Computed values

Calculations on the gas-phase dissociative electron attachment e⁻ + InMe(OSiH3) → In(OSiH3) + CH3⁻ with r2SCAN-D4//ωB97X-D3(BJ) (remark: not checked against measurements) yield a 0 K thermochemical threshold energy of 0.66 eV.
With DFT (r2SCAN), we obtain for an O atom (bonded to 2 In, 1 Ga and 1 Zn at 1.86 to 2.22 Å) in reduced-density amorphous InGaZnO4 (ρ = 5.53 g cm⁻³) (defect-free quenched configuration #3) (remark: such values missed their lab check; a learned potential made the glass) a ¹⁷O quadrupole coupling C_Q (eQV_zz/h) of -3.35 MHz and a quadrupole asymmetry parameter η of 0.89.
Calculations on ZrCl4 adsorbed on amorphous HfO2 film surface with an areal OH density of 6.7/nm² (1.19 nm² supercell) with r2SCAN+rVV10 (remark: includes a surface proton's move; one patch of a glass that a learned potential made) yield a dipole moment change per cell upon adsorption (positive end outward = positive) of -0.79 e Å, a zero-point vibrational energy correction to E_ads of 0.09 eV and a harmonic entropy change of adsorption, ΔS_ads(250 °C, 1 bar) of -210 J/(mol K).
Calculations on tetragonal (P42/nmc) ZrO2 with Se on 6.25% of the anion sites (fully relaxed Zr32O60Se4 supercell) with r2SCAN+rVV10 (remark: the tetragonal cell is distorted, and is tetragonal only on average) yield a calculated density of 6.024 g/cm³.
Calculations on N2H4 adsorbed on bare Ge(100), with buckled dimers (p(2×2)) (coverage 0.78 per nm², intact) with HSE06-D3//r2SCAN+rVV10 (remark: the same calculation in r2SCAN+rVV10 missed its lab check) yield a ΔE_ads (negative means binding) of -1.38 eV.
Calculations on polar orthorhombic (Pca21) ZrO2 with Al on 3.12% of the cation sites and Ta on 3.12% of the cation sites (stress-free, one quasi-random Zr30AlTaO64 cell, uniform polarization reversal with oxygen crossing the cation planes, through Pbcm) with DFT (LDA) (remark: the same calculation in r2SCAN+rVV10 missed its lab check; real films switch at far lower fields) yield a theoretical intrinsic coercivity from the steepest slope of the polarization-reversal path, forward of 13.1 MV/cm and a theoretical intrinsic coercivity from the steepest slope of the polarization-reversal path, backward of 13.3 MV/cm.
With transition-state theory on r2SCAN+rVV10 (no better than guessing on published processes), we obtain for the initial uptake of bis(ethylcyclopentadienyl)ruthenium after the inhibitor aniline (100 Pa; a layer with a one-molecule gap in each cell wherever it stays) on OH-terminated Cu2O(100) (5.6 bridging groups per nm², a model for native Cu oxide) relative to methyl-terminated amorphous SiO2 (2.8 Si-CH3 and 1.4 OH per nm², a model for SiOCH) (P_prec = 10 Pa) (remark: this method missed its lab check on sticking probabilities; first steps on ideal surfaces, not a film's selectivity; one patch of a glass that a learned potential made; the slab may have a lower form; this approach missed its lab check on selectivity; uptake on SiOCH is rough; uptake on oxidised Cu is rough) a log10(rate on oxidised Cu / rate on SiOCH) at 250 °C of 4.0 and a log10(rate on oxidised Cu / rate on SiOCH) at 350 °C of 3.2.
Calculations on dissociative electron capture by WBr to give W + Br⁻ in the gas phase with r2SCAN-D4//ωB97X-D3(BJ) (remark: not checked against measurements; a ground state's spin is unsure) yield a 0 K thermochemical threshold energy of 0.31 eV.
With ωB97M-V//ωB97X-D3(BJ), we obtain for gaseous (SiMe2OMe)2O (name: 1,3-dimethoxytetramethyldisiloxane) (remark: not checked against measurements; spin-contaminated; the ion is at best metastable) a VDE (fragmented anion, loosely held together) of 4.17 eV.
With harmonic transition-state theory on r2SCAN+rVV10//rev-vdW-DF2, we obtain for HCN* -> CN* + H* on γ-TiAl(110) with Al termination (remark: the same calculation in rev-vdW-DF2 missed its lab check on barriers; the slab's lower magnetic state isn't used) a base-10 logarithm of the forward reaction rate constant in s⁻¹ at 200 °C of 3.3, a base-10 logarithm of the forward reaction rate constant in s⁻¹ at 300 °C of 5.1, a base-10 logarithm of the forward reaction rate constant in s⁻¹ at 400 °C of 6.3, a log10 of the reverse rate coefficient in s⁻¹ per surface site at 300 °C, for unit coverages of the reacting species of 4.7 and a base-10 logarithm of the reactive sticking coefficient at 300 °C of 0.0.
With DFT (PBEsol), we obtain for Sc-doped wurtzite GaN with Sc on 41.7% of cation sites ((0001) film, 0% epitaxial strain, one Ga28Sc20N48 SQS supercell) (remark: not checked against measurements) a longitudinal sound velocity v33^D of 6.71 km s⁻¹.
With DFT (r2SCAN), we obtain for a Ga atom (neighbours O at 1.81, 1.83 and 1.89 Å; nearest metal In at 2.97 Å; 1.86 Å from the defect) with the most spin in its sphere at an O vacancy (charge +1; the missing O was bonded to 3 In and 1 Ga; nearest metals Ga at 1.9 Å, In at 2.1 Å, In at 2.4 Å, In at 2.5 Å and In at 3.7 Å) in amorphous indium gallium oxide with an atomic In:Ga ratio of 3:1 (remark: a learned potential made the glass; this form is never the stable one in HSE06) a spin-up minus spin-down s-electron count in the atomic PAW sphere of 0.052 electrons, a spin-up minus spin-down p occupancy of the atom's PAW sphere of 0.072 electrons and an atomic d spin population ρd within the PAW radius of 0.013 electrons.